First-principles data

formula, symmetry, system, functional, remark, result
TiSe, P-6m2, -, DFT-PBEsol, -, DOS within ~0.2 eV of E_F 0.215 states/eV per atom; Fermi-surface average of v_F 2.210 10⁵ m/s; shear modulus (VRH average) 90.42 GPa; E_Hill 220.0 GPa; c11 199.6 GPa; c12 70.85 GPa
Zr2WTi3, R-3m, -, DFT-r2SCAN, -, DOS within ~0.2 eV of E_F 1.625 states/eV per atom; Drude plasma energy ħω_p averaged over directions 3.157 eV; intraband plasma frequency ω_p (E ∥ ab) 3.138 eV; intraband plasma energy for polarisation parallel to the c axis 3.195 eV; directionally averaged resistivity–mean free path product 11.06 10⁻¹⁶ Ω m²; resistivity–mean free path product in the basal plane 11.46 10⁻¹⁶ Ω m²
Mo3Al5, Fmm2, -, HSEsol, -, DOS within ~0.2 eV of E_F 0.508 states/eV per atom
Ru2Pt3, R-3m, "+2.4% (0001) biaxial strain, out-of-plane dimension fixed", DFT-PBEsol, -, DOS within ~0.2 eV of E_F 1.155 states/eV per atom; energy difference ΔE with respect to the unstrained lattice 36.31 meV atom⁻¹; mean in-plane stress (negative in compression) 15.58 GPa
LuHI, R-3m, -, HSE06+D3(BJ), "doubtful: the average over energy may be far from the value at the Fermi level itself, and can even change the other way", DOS within ~0.2 eV of E_F 0.111 states/eV per atom
SrCaPt2Cd, Imm2, -, SCAN+rVV10, -, DOS within ~0.2 eV of E_F 0.417 states/eV per atom
Pt5InGe, P4/mmm, -, AM05, -, DOS within ~0.2 eV of E_F 0.463 states/eV per atom
Cu2PS4, I-42m, under biaxial strain of +1.2% in the (001) plane, DFT-PBEsol, -, DOS within ~0.2 eV of E_F 0.889 states/eV per atom; energy difference ΔE with respect to the unstrained lattice 0.419 meV atom⁻¹; mean in-plane stress (negative in compression) 0.265 GPa
SrMgRh2Ge2, P-3m1, -, BEEF-vdW, -, DOS within ~0.2 eV of E_F 0.557 states/eV per atom
PtPd2, Cmcm, same cell size and shape as PtNi2, DFT-r2SCAN, -, DOS within ~0.2 eV of E_F 1.376 states/eV per atom
ScZrRuPt, F-43m, under biaxial strain of +1% in the (001) plane, DFT-HSE06, -, DOS within ~0.2 eV of E_F 0.522 states/eV per atom; Fermi-surface average of v_F 5.506 10⁵ m/s; mean in-plane stress (negative in compression) -1.000 GPa
ZrVN2, Pmma, -, DFT-PBEsol, -, DOS within ~0.2 eV of E_F 0.612 states/eV per atom; spin polarization P close to the Fermi level -1.42 %; shear modulus (VRH average) 145.2 GPa; E_Hill 370.7 GPa; maximum local spin moment 0.332 μB; isotropic Poisson ratio (VRH) 0.277
SbTe3, P4/mmm, -, N12, doubtful, DOS within ~0.2 eV of E_F 0.543 states/eV per atom; Fermi-surface average of v_F 11.95 10⁵ m/s
Mg2TiAl, P4/mmm, on the lattice of Mg2TiSn, DFT-r2SCAN, -, DOS within ~0.2 eV of E_F 0.582 states/eV per atom; Fermi-surface average of v_F 3.797 10⁵ m/s; Drude plasma energy ħω_p averaged over directions 3.712 eV; intraband plasma frequency ω_p (E ∥ ab) 3.887 eV; intraband plasma energy for polarisation parallel to the c axis 3.334 eV; directionally averaged resistivity–mean free path product 16.84 10⁻¹⁶ Ω m²
Sc3Te2Se, P-3m1, -, MS1, -, DOS within ~0.2 eV of E_F 0.750 states/eV per atom
Sr2BaAl, P4mm, -, DFT-r2SCAN, -, DOS within ~0.2 eV of E_F 0.781 states/eV per atom; Fermi-surface average of v_F 3.133 10⁵ m/s
Y3Pd2Ga, P4/mmm, -, r2SCAN+SOC, -, DOS within ~0.2 eV of E_F 0.523 states/eV per atom
HfAlS, P4/nmm, same cell size and shape as HfGaS, DFT-HSE06, -, DOS within ~0.2 eV of E_F 0.202 states/eV per atom
VMo4, R-3m, -, r2SCAN+SOC, -, DOS within ~0.2 eV of E_F 0.501 states/eV per atom
ordered Na0.5Cs0.5TaS2, P-3m1, -, DFT-r2SCAN, -, DOS within ~0.2 eV of E_F 0.092 states/eV per atom
MoNi3, P63/mmc, -, DFT (LDA), -, DOS within ~0.2 eV of E_F 1.008 states/eV per atom
B2NAs, R3m, on the lattice of B2NP, DFT-HSE06, -, DOS within ~0.2 eV of E_F 0.036 states/eV per atom
MgLa2FeS6, R-3, -, DFT-PBEsol, -, DOS within ~0.2 eV of E_F 0.604 states/eV per atom; spin polarization P close to the Fermi level -77.88 %; shear modulus (VRH average) 21.79 GPa; E_Hill 59.61 GPa; c11 124.6 GPa; c12 73.08 GPa
Hf2N (dihafnium nitride), I41/amd, -, DFT-HSE06, -, DOS within ~0.2 eV of E_F 0.327 states/eV per atom
BaYB2O6, R-3, -, PBEsol+SOC, -, DOS within ~0.2 eV of E_F 0.847 states/eV per atom
CaY3Pt4Mg2, C2, -, DFT-PBEsol, -, DOS within ~0.2 eV of E_F 0.601 states/eV per atom; shear modulus (VRH average) 35.62 GPa; E_Hill 95.26 GPa; isotropic Poisson ratio (VRH) 0.337; polycrystalline longitudinal sound velocity 4.027 km s⁻¹; polycrystalline shear wave velocity 1.996 km s⁻¹
Sn3Si6C, Imm2, at 4 GPa, HSE03, -, DOS within ~0.2 eV of E_F 0.103 states/eV per atom
Ni2In3, P-3m1, -, r2SCAN+SOC, -, DOS within ~0.2 eV of E_F 0.333 states/eV per atom
RhSn2, Fm-3m, on the lattice of PtSn2, DFT (LDA), -, DOS within ~0.2 eV of E_F 0.448 states/eV per atom; Fermi-surface average of v_F 7.620 10⁵ m/s
Ti2AgH2, I4/mmm, same cell size and shape as Ti2FeH2, DFT-PBEsol, -, DOS within ~0.2 eV of E_F 0.984 states/eV per atom
CoNi7, Fm-3m, same cell size and shape as CoIr7, DFT (LDA), -, DOS within ~0.2 eV of E_F 2.106 states/eV per atom; spin polarization P close to the Fermi level -84.63 %; maximum local spin moment 1.887 μB
Ta3S2, I4/mmm, -, vdW-DF2, -, DOS within ~0.2 eV of E_F 0.436 states/eV per atom